DFT results

1. low-density non-crystalline InGaZnO$_4$ (mass density 4.75 g/cm³), Zn atom (bonded to 5 O; 2.13 Å from the defect) at an O vacancy (charge +2; the missing O was bonded to 1 In, 1 Ga and 2 Zn; nearest metals Zn at 2.0 Å, Ga at 2.1 Å, Zn at 2.1 Å, In at 2.9 Å and Zn at 3.1 Å): r2SCAN meta-GGA (remark: not checked against measurements; a learned potential made the glass; without the cell's charged background, about 0.2 eV higher per unit of positive charge; with the core hole its sign may differ) Zn 1s binding energy shift without final-state effects, relative to the Zn average in the defect-free film 0.01 eV, Zn 1s binding energy shift without final-state effects, relative to the same atom in the absence of the defect 0.44 eV